Simulation summary

| Crystal | Symmetry | Case | Method | ΔEf [eV/atom] |
|---|---|---|---|---|
| K2Te5 | C2/m | - | r2SCAN+rVV10 | -0.62 |
| Sr2CdUO6 | P21/c | - | HSE06 hybrid DFT | -2.84 |
| rhombohedral Zn2NiAl3O8 | R3m, #160 | - | r2SCAN+U | -2.44 |
| CsInI2 | Fm-3m | - | r2SCAN+rVV10 | -1.10 |
| Li12Zn5Al3 | R3m | - | DFT (PBE) | -0.19 |
| orthorhombic Rb2PtO2 | Immm, #71 | ISPIN = 1 | r2SCAN meta-GGA | -1.13 |
| tetragonal Tl2BeBr4 | P42/mcm, #132 | - | r2SCAN meta-GGA | -1.05 |
| Lu2AgH2 | I4/mmm | - | r2SCAN+D3 | -0.60 |